Simulation summary

[HSE06 ΔSCF on r²SCAN geometries] amorphous In-Ga-Zn oxide (In:Ga:Zn = 2:3:1), Ga atom (with a share of the trapped electrons; neighbours O at 1.87, 1.87 and 1.88 Å; nearest metal In at 2.66 Å; 1.64 Å from the defect) at an O vacancy (charge 0; the missing O was bonded to 2 In and 2 Ga; nearest metals Ga at 1.6 Å, In at 1.8 Å, In at 2.5 Å, Ga at 2.8 Å and Zn at 2.9 Å) (remark: not checked against measurements; a learned potential made the glass): core-level Ga 2p binding-energy shift (relative to its element's mean in the defect-free film) = -0.24 eV
[PBEsol ΔSCF on r²SCAN geometries] cubic gallium arsenide, copper-nitrogen pair (Cu_Ga–N_As), charge -2, atom: Ga with 1 N at 1.99 Å and 3 As at 2.52 Å, 2.0 Å from the defect (remark: such values missed their lab check, which had only other elements; one k-point can split like atoms by about 0.3 eV): core-level Ga 2p binding-energy shift (relative to the perfect crystal) = -0.30 eV